Calculated properties

Within r2SCAN+SOC, a neutral Hg_{i} center in monoclinic MgCd2HgS4 (Pm) (relative to the pure elements, supercell of 32 atoms) (remark: doubtful: it includes the strain energy of another functional's geometry) is found to have a ΔE_f of 2.09 eV. Within r2SCAN meta-GGA, a neutral Sc_{Mg} center in monoclinic Mg2ScZn9 (C2/m) (relative to the pure elements, supercell of 36 atoms) is found to have a ΔE_f of -1.13 eV. A neutral Mo interstitial in TaMo3Se6Te2 (P1) (24-atom cell, from the pure elements) was studied in vdW-DF-cx (remark: doubtful: it includes the strain energy of another functional's geometry), where its ΔE_f equals 1.51 eV. A neutral H_{i} center in orthorhombic Ga4Se3S (Pmn21) (relative to the pure elements, supercell of 32 atoms) was studied in rVV10, where its ΔE_f equals 1.33 eV. Within MS1, a neutral Vac_{Cl} center in trigonal VCl3 (P-31m) (V-rich limit, 24-atom supercell) (remark: doubtful: it includes the strain energy of another functional's geometry) is found to have a ΔE_f of 0.49 eV. Within r2SCAN meta-GGA, a neutral V_{K} center in tetragonal KTlSe2 (I4/mcm) (relative to the pure elements, supercell of 32 atoms) is found to have a ΔE_f of 3.50 eV. Within WC, a neutral V_{Zn} center (site 2 of 4) in trigonal MgZn2Se2Te (P3m1) (relative to the pure elements, supercell of 48 atoms) (remark: doubtful: it includes the strain energy of another functional's geometry) is found to have a ΔE_f of 2.70 eV. Within DFT (PBEsol), a neutral Ge_{C} center in orthorhombic Ge5Si2C (Cmm2) (relative to the pure elements, supercell of 32 atoms) is found to have a ΔE_f of -2.12 eV. Within HSE06 hybrid DFT, a neutral V_{Ru} center in tetragonal RuCo2NiAl4 (P4/mmm) (relative to the pure elements, supercell of 32 atoms) (remark: doubtful: it includes the strain energy of another functional's geometry) is found to have a ΔE_f of 3.17 eV. A neutral V_{Mn} center in trigonal TiMn2O6 (P-31m) (relative to the pure elements, supercell of 27 atoms) was studied in DFT (PBEsol) (remark: not the ground state), where its ΔE_f equals 7.26 eV. A neutral S_{i} center in monoclinic Cd4SSe3 (Pm) (relative to the pure elements, supercell of 32 atoms) was studied in SevenNet-0 (machine-learned potential), where its ΔE_f equals 1.11 eV. A neutral Si vacancy in ZrNiSi (Pnma) (24-atom cell, from the pure elements) was studied in r2SCAN meta-GGA, where its ΔE_f equals 3.71 eV. Within AM05, a neutral Pb_{i} center in orthorhombic Pb3Sn2S4Se (Imm2) (relative to the pure elements, supercell of 30 atoms) (remark: doubtful: it includes the strain energy of another functional's geometry) is found to have a ΔE_f of 2.19 eV. A neutral V_{Te} center in monoclinic Y4GaTeSe2 (P2/m) (relative to the pure elements, supercell of 32 atoms) was studied in HSE06 hybrid DFT (remark: doubtful: it includes the strain energy of another functional's geometry), where its ΔE_f equals 3.73 eV. Within r2SCAN meta-GGA, a neutral V_{Ca} center in rhombohedral Ca2Rh3As (R-3m) (relative to the pure elements, supercell of 24 atoms) is found to have a ΔE_f of 2.23 eV. A neutral Ti interstitial in Ti6Co5 (Cmmm) (33-atom cell, Ti-rich) was studied in SevenNet-0 (machine-learned potential), where its ΔE_f equals 0.04 eV. Within SevenNet-l3i5 (machine-learned potential), a neutral Hf interstitial in HfZr2Pt4Sb4 (I-42m) (33-atom cell, from the pure elements) is found to have a ΔE_f of -2.25 eV. Within PET-OMat-S (machine-learned potential), a neutral Fe_{Al} center in tetragonal Fe2ZnAl (I4/mmm) (relative to the pure elements, supercell of 36 atoms) is found to have a ΔE_f of 0.66 eV. Within r2SCAN+rVV10, a neutral Bi_{i} center in trigonal AuCu3Sn2Bi2 (P3m1) (relative to the pure elements, supercell of 32 atoms) (remark: doubtful: it includes the strain energy of another functional's geometry) is found to have a ΔE_f of 2.30 eV. Within rev-vdW-DF2, a neutral Hg_{Te} center (next to 3 Cd and 1 Hg) in monoclinic Cd4HgS3Te2 (Cm) (relative to the pure elements, supercell of 30 atoms) (remark: doubtful: it includes the strain energy of another functional's geometry) is found to have a ΔE_f of 1.63 eV. A neutral Cu_{i} center in trigonal CsAgSnCl6 (P312) (relative to the pure elements, supercell of 27 atoms) was studied in AM05 (remark: doubtful: it includes the strain energy of another functional's geometry), where its ΔE_f equals 1.00 eV. A neutral V_{Zn} center in trigonal Y3Zn2Ga (P-3m1) (relative to the pure elements, supercell of 36 atoms) was studied in PET-MAD-S 1.6 (machine-learned potential), where its ΔE_f equals 1.13 eV. A neutral V_{Au} center (next to 8 Au and 6 Mg) in monoclinic Mg2Au4Sn (C2/m) (relative to the pure elements, supercell of 42 atoms) was studied in SevenNet-l3i5 (machine-learned potential), where its ΔE_f equals 0.54 eV. Within r2SCAN meta-GGA, a neutral Sn_{i} center in monoclinic SnSi4C5 (Cm) (relative to the pure elements, supercell of 30 atoms) is found to have a ΔE_f of 13.24 eV.